Computed values

Q: What does LDA give for C15 ZrMo2 (space group Fd-3m) (+1.6% uniaxial strain along [110], other dimensions held)?
A: The DOS within ~0.2 eV of E<sub>F</sub> is 0.571 states/eV per atom.

Task: estimate the r2SCAN result for Sc<sub>2</sub>In (space group P6<sub>3</sub>/mmc, No. 194).
Answer: DOS within ~0.2 eV of E<sub>F</sub> 1.344 states/eV per atom

Q: What does LDA give for delta2-MoN?
A: The DOS within ~0.2 eV of E<sub>F</sub> is 0.459 states/eV per atom and the Fermi-surface average of v<sub>F</sub> is 7.047 10⁵ m/s.

Task: estimate the r2SCAN result for α′-FeCo.
Answer: DOS within ~0.2 eV of E<sub>F</sub> 0.386 states/eV per atom, spin polarisation in the vicinity of the Fermi level -28.41 % and largest on-site spin moment 3.046 μ_B
In experiments on it, the ordered moment is 2.9 μB (for Fe).

Q: What does PBE give for AuCu<sub>2</sub> (space group I4/mmm, No. 139) (-1% uniaxial strain along [110])?
A: The DOS within ~0.2 eV of E<sub>F</sub> is 0.302 states/eV per atom, the Fermi-surface average of v<sub>F</sub> is 10.41 10⁵ m/s, the total energy per atom referenced to zero strain is 0.710 meV per atom and the applied uniaxial stress (σ > 0 for tension) is -1.374 GPa.

Task: estimate the r2SCAN result for Ti<sub>2</sub>Mo<sub>2</sub>CN (space group I-4m2, No. 119) (at 12 GPa).
Answer: DOS within ~0.2 eV of E<sub>F</sub> 0.735 states/eV per atom

Q: What does LDA give for KIn<sub>2</sub>CSb (space group P4mm, No. 99) (+3% biaxial strain in the (001) plane)?
A: The DOS within ~0.2 eV of E<sub>F</sub> is 0.369 states/eV per atom.

Q: What does vdW-DF-cx give for SbNbCl<sub>4</sub>I<sub>4</sub> (space group Pmmm, No. 47)?
A: The DOS within ~0.2 eV of E<sub>F</sub> is 0.304 states/eV per atom.

Task: estimate the PBE result for NiPd (space group R-3m, No. 166).
Answer: DOS within ~0.2 eV of E<sub>F</sub> 1.599 states/eV per atom, Fermi-surface average of v<sub>F</sub> 2.829 10⁵ m/s, spin polarisation in the vicinity of the Fermi level -77.69 % and largest on-site spin moment 0.857 μ_B

Task: estimate the PBE result for LaY (space group P-6m2) (+3.6% biaxial strain in the (0001) plane, other dimensions held).
Answer: DOS within ~0.2 eV of E<sub>F</sub> 1.999 states/eV per atom, Fermi-surface average of v<sub>F</sub> 2.565 10⁵ m/s and average of the two in-plane principal stresses (tension taken as positive) 2.407 GPa

Q: What does PBE give for hcp Hf (space group P6<sub>3</sub>/mmc, No. 194) (at 4.5 GPa)?
A: The DOS within ~0.2 eV of E<sub>F</sub> is 0.779 states/eV per atom and the Fermi-surface average of v<sub>F</sub> is 3.631 10⁵ m/s.

Task: estimate the PBEsol result for Ta<sub>3</sub>Ge<sub>2</sub>Si<sub>4</sub> (space group C2, No. 5).
Answer: DOS within ~0.2 eV of E<sub>F</sub> 0.378 states/eV per atom

Q: What does PBE give for HfFe<sub>2</sub> (space group Fd-3m, No. 227) (spins ferromagnetic)?
A: The DOS within ~0.2 eV of E<sub>F</sub> is 0.806 states/eV per atom, the spin polarisation in the vicinity of the Fermi level is -2.60 % and the largest on-site spin moment is 1.715 μ_B.

Q: What does rev-vdW-DF2 give for LaAlPb (space group I4<sub>1</sub>md, No. 109)?
A: The DOS within ~0.2 eV of E<sub>F</sub> is 0.410 states/eV per atom.

Task: estimate the r2SCAN+rVV10 result for NbPt<sub>2</sub>Te<sub>6</sub> (space group C2/m, No. 12).
Answer: DOS within ~0.2 eV of E<sub>F</sub> 0.509 states/eV per atom

Q: What does r2SCAN give for ZrWTe<sub>8</sub> (space group P422, No. 89)?
A: The DOS within ~0.2 eV of E<sub>F</sub> is 0.264 states/eV per atom.

Q: What does PBEsol give for L12 Pd<sub>3</sub>Fe (space group Pm-3m, No. 221)?
A: The DOS within ~0.2 eV of E<sub>F</sub> is 0.862 states/eV per atom, the Fermi-surface average of v<sub>F</sub> is 2.782 10⁵ m/s, the spin polarisation in the vicinity of the Fermi level is -48.17 % and the largest on-site spin moment is 3.324 μ_B.
Measurements on it find an ordered moment of 2.73 μB (Cu3Au type, for Fe, 300 K, neutron diffraction and magnetization).

Task: estimate the PBE result for BaReBi<sub>2</sub> (space group I-4m2, No. 119).
Answer: DOS within ~0.2 eV of E<sub>F</sub> 0.818 states/eV per atom

Q: What does WC give for IrCu (space group R-3m, No. 166) (started as CuPt type)?
A: The DOS within ~0.2 eV of E<sub>F</sub> is 1.163 states/eV per atom and the Fermi-surface average of v<sub>F</sub> is 3.694 10⁵ m/s.

Task: estimate the LDA result for Zn<sub>4</sub>P<sub>2</sub>S (space group P4/mmm, No. 123) (remark: doubtful).
Answer: DOS within ~0.2 eV of E<sub>F</sub> 0.263 states/eV per atom

Task: estimate the PW91 result for TaNbS5 (space group Amm2) (at 3 GPa).
Answer: DOS within ~0.2 eV of E<sub>F</sub> 0.564 states/eV per atom

Q: What does PW91 give for Pt (space group Fm-3m)?
A: The DOS within ~0.2 eV of E<sub>F</sub> is 1.899 states/eV per atom and the Fermi-surface average of v<sub>F</sub> is 3.988 10⁵ m/s.

Q: What does r2SCAN give for FeNi (space group Pm-3m, No. 221)?
A: The DOS within ~0.2 eV of E<sub>F</sub> is 1.278 states/eV per atom, the spin polarisation in the vicinity of the Fermi level is -77.66 % and the largest on-site spin moment is 3.045 μ_B.
In experiments on Fe0.5Ni0.5 (alloy, Fm-3m), the ordered moment is 2.54 μB (single crystal, for Fe, 300 K, disordered, neutron scattering).

Task: estimate the PBEsol result for alpha-Pt<sub>2</sub>Si.
Answer: DOS within ~0.2 eV of E<sub>F</sub> 0.249 states/eV per atom and Fermi-surface average of v<sub>F</sub> 10.55 10⁵ m/s